DFT results

| Crystal | Space group | System | Theory | Remark | Substitution energy [eV] |
|---|---|---|---|---|---|
| SnGe5 | P1 | Si_Sn center (site 2 of 2), substitution level 1/6 | r²SCAN | - | -0.1 |
| AgCu4AuSn2 | Amm2 | Mg_Ag center, substitution level 1/4 | GGA-PBEsol | - | -0.3 |
| ScPS4 | - | Pb substituting for Sc in a sheet, 1 in 6 | HSE06 | - | 5.3 |
| GaAlAsSb | R3m | Zn_Ga center (next to 4 As), substitution level 1/8 | r²SCAN-L | doubtful: it includes the strain energy of another functional's geometry | 0.4 |
| SrIn2P2 | R-3m | As_P center, substitution level 1/14 | vdW-DF3-opt1 | doubtful: it includes the strain energy of another functional's geometry | 0.0 |
| Pt2In3 | P-3m1 | Ta_In center (6-fold site), substitution level 1/18 | r²SCAN+rVV10 | - | 1.1 |
| SrPdZnGa | R3m | La_Sr center, substitution level 1/8 | GGA-PBEsol | - | -0.2 |
| BaTiO3 | Amm2 | Au substituting for Ti, 1 in 6 | HSE06 | - | 11.6 |
| InSiTe3 | P-31m | Al_Te center, substitution level 1/18 | vdW-DF | doubtful: it includes the strain energy of another functional's geometry | 1.3 |
| Ba2Pt4Ga3Sb | C222 | Ag substituting for Pt (site 1 of 3), 1 in 12 | r²SCAN+SOC | doubtful: it includes the strain energy of another functional's geometry | 1.0 |
| Ba2CuZn | P6_3/mmc | Cd_Cu center, substitution level 1/8 | GGA-PBEsol | doubtful | -0.1 |
| NbW3Se8 | Imm2 | Fe_W center (site 1 of 2), substitution level 1/6 | MACE-MPA-0 (machine-learned potential) | doubtful: it includes the strain energy of another functional's geometry | 1.3 |
| LaAuGa2 | R-3m | Ge_Ga center, substitution level 1/16 | PET-OMAD-S (machine-learned potential) | - | -0.2 |
| bismuth niobate (BiNbO4) | P-1 | Gd_Bi center (6-fold site), substitution level 1/4 | HSE06 | doubtful: it includes the strain energy of another functional's geometry | -6.3 |
| Cs3KS2 | P-4m2 | Ba substituting for Cs (site 2 of 3), 1 in 12 | AM05 | doubtful: it includes the strain energy of another functional's geometry | 0.1 |
| alpha-SnS | Pnma | Ni substituting for Sn, 1 in 16 | HSE06 | - | 0.2 |
| PtNi3O6 | R3 | Pd_Ni center (site 3 of 3), substitution level 1/12 | r²SCAN | doubtful | 1.9 |
| Hg7Se3Te4 | Cm | Li_Hg center (site 6 of 7), substitution level 1/21 | WC | doubtful: it includes the strain energy of another functional's geometry | -0.9 |
| ZrIBr2 | Amm2 | Te_I center, substitution level 1/8 | r²SCAN+D3(BJ)-ATM | - | 0.6 |
| LaPd6Si4 | P-6m2 | Ge_Si center (9-fold site), substitution level 1/12 | GGA-PBEsol | - | 0.5 |
| Zr3SiO8 | I-42m | F_O center (4-fold site), substitution level 1/32 | r²SCAN+rVV10 | - | 1.9 |
| Cu9Zn2Ge | P4/mmm | Al_Zn center, substitution level 1/8 | r²SCAN | - | -0.5 |
| Cd2HgSSe2 | P3m1 | As_Se center (next to 1 Cd and 3 Hg), substitution level 1/8 | GGA-PBEsol | - | 1.3 |
| hexagonal Sb2Te | P-3m1 | Lu substituting for Sb (site 1 of 3), 1 in 24 | r²SCAN+D4 | - | -1.4 |